Computed values

[a learned potential] a-Sb16Te13.4Se70.6 (at.%) (remark: the network and its density may be an artifact of the potential): mean number of nearest neighbours per atom = 2.217
[r2SCAN+rVV10] a-In7Sb21Se72 (at.%): mean number of nearest neighbours = 2.530
[r2SCAN+rVV10] a-Sb24Te17S59 (at.%): mean number of nearest neighbours = 2.280
[r2SCAN+rVV10] amorphous Sb19As15Se66: mean number of nearest neighbours = 2.380
[r2SCAN+rVV10] a-Sb28Se52S20 (at.%): mean number of nearest neighbours = 2.325, formation energy = -0.105 eV/atom
[a learned potential] a-Ge8Si6Sb21Se65 (at.%): mean number of nearest neighbours per atom = 2.542
[a learned potential] amorphous Sb18Si11S71 (remark: the network and its density may be an artifact of the potential): mean number of nearest neighbours per atom = 2.406
[a learned potential] a-Sb16Se84 (at.%) (remark: the network and its density may be an artifact of the potential): mean number of nearest neighbours per atom = 2.186
[r2SCAN] W70Si13B17 amorphous alloy (at.%) (remark: a learned potential made the glass): mean number of nearest neighbours = 11.937, mean bond length = 2.753 Å
[r2SCAN+rVV10] a-Sb35Se65 (at.%): mean number of nearest neighbours = 2.405, mean bond length = 2.598 Å
[a learned potential] amorphous As16Sb13S59.6Te11.4 (remark: the network and its density may be an artifact of the potential): mean number of nearest neighbours per atom = 2.328
[a learned potential] amorphous Sb16Ge8Si5Se71: mean number of nearest neighbours per atom = 2.446
[r2SCAN+rVV10] amorphous Sb34Se37S29: mean number of nearest neighbours = 2.400, formation energy = -0.157 eV/atom
[r2SCAN+rVV10] a-Ga7Sb17Se76 (at.%): mean number of nearest neighbours = 2.445
[r2SCAN+rVV10] amorphous Ga9Se91: mean number of nearest neighbours = 2.268
[a learned potential] a-Sb20Se80 (at.%) (remark: the network and its density may be an artifact of the potential): mean number of nearest neighbours per atom = 2.261
[a learned potential] amorphous Sb10As9Si5S76 (remark: the network and its density may be an artifact of the potential): mean number of nearest neighbours per atom = 2.294